Calculated properties

- SiHCl<sub>3</sub>* → SiCl<sub>3</sub>* + H* step on RhSi(011) with Si termination, MnP prototype, axes b < a < c, and 7.6 Cl per nm² preadsorbed, 1.58 nm² surface supercell: harmonic transition-state theory on r2SCAN+rVV10//rev-vdW-DF2 (remark: the same calculation in rev-vdW-DF2 missed its lab check on clean surfaces' barriers; the layer rearranges into a higher form than its reference, and a lower one may exist; may be too fast, as any rise to the separated fragments isn't counted) log10 k<sub>fwd</sub> (s⁻¹) at 200 °C 1.3, log10 k<sub>fwd</sub> (s⁻¹) at 300 °C 3.0, log10 k<sub>fwd</sub> (s⁻¹) at 400 °C 4.2, log10 of the reactive sticking coefficient at 300 °C, neglecting site blocking by the layer -10.3
- Al(dmap)(CH<sub>3</sub>)* → Al(CH<sub>3</sub>)* + dmap* on the Al-terminated NiAl(100) surface, dmap: 1-dimethylamino-2-propoxide: harmonic transition-state theory on RPBE//rev-vdW-DF2 (remark: the barrier may be far too high, as the path may not begin at the reactant's lowest pose; DFT didn't follow the whole path) log10 k<sub>fwd</sub> (s⁻¹) at 200 °C 6.8, log10 k<sub>fwd</sub> (s⁻¹) at 300 °C 7.9, log10 k<sub>fwd</sub> (s⁻¹) at 400 °C 8.7, 300 °C reverse rate constant per site at unit coverages, log10(k/s⁻¹) 2.3